When platinum silicide (Pt2Si3) in P63/mmc, no. 194 (ε_biax = +2.4% in the (0001) plane, all other strains zero) is calculated with PBE, the density of states within about 0.2 eV of the Fermi energy is 0.332 states/eV per atom, the total energy per atom referenced to zero strain is 20.26 meV per atom and the average in-plane stress (tensile positive) is 7.787 GPa.
We ran PBEsol on rock-salt tin monophosphide and found that its density of states within about 0.2 eV of the Fermi energy is 0.316 states/eV per atom and its mean Fermi speed is 14.05 10⁵ m/s.
We ran PBEsol on iron arsenide (Fe4As) in Pm-3m, no. 221 and found that its density of states within about 0.2 eV of the Fermi energy is 1.139 states/eV per atom, its spin polarization near the Fermi level is -71.21 % and its max. atomic spin moment ms is 3.093 Bohr magnetons.
When rock-salt zirconium carbide is calculated with LDA, the density of states within about 0.2 eV of the Fermi energy is 0.157 states/eV per atom and the mean Fermi speed is 5.534 10⁵ m/s.
When TiVSi4 in Amm2 (on the lattice of TiNbSi4) is calculated with TPSS, the density of states within about 0.2 eV of the Fermi energy is 0.559 states/eV per atom.
When rock-salt niobium carbide (ε_biax = -2.4% in the (001) plane, all other strains zero) is calculated with PBE, the density of states within about 0.2 eV of the Fermi energy is 0.341 states/eV per atom and the mean Fermi speed is 8.505 10⁵ m/s.
When TaNbCr4 in F-43m (+2% biaxial strain in the (001) plane) is calculated with vdW-DF-C09, the density of states within about 0.2 eV of the Fermi energy is 0.989 states/eV per atom.
We ran PBE on RuCo3Ge2Si2 in Cm and found that its density of states within about 0.2 eV of the Fermi energy is 0.620 states/eV per atom.